Calculated properties

1. MgS4Tl2Zr in C2/c: r2SCAN meta-GGA volumetric mass density 5.80 g/cm³, cohesive energy per atom 4.21 eV atom⁻¹
2. AgZn2InTe4 in I-42m: r2SCAN+rVV10 volumetric mass density 5.85 g/cm³, E_hull (compound itself excluded from the hull) 10 meV atom⁻¹, cohesive energy per atom 2.82 eV atom⁻¹
3. Br2I2RbTl in I4mm: r2SCAN meta-GGA volumetric mass density 4.56 g/cm³, E_hull (compound itself excluded from the hull) 4 meV atom⁻¹, cohesive energy per atom 2.33 eV atom⁻¹
4. CTi2Tl in P63/mmc: r2SCAN meta-GGA volumetric mass density 8.49 g/cm³, E_hull (compound itself excluded from the hull) -43 meV atom⁻¹, cohesive energy per atom 5.45 eV atom⁻¹, total DOS at the Fermi energy 0.28 per eV per atom [observed: density = 8.63 g/cm³ (theoretical density from lattice parameters)]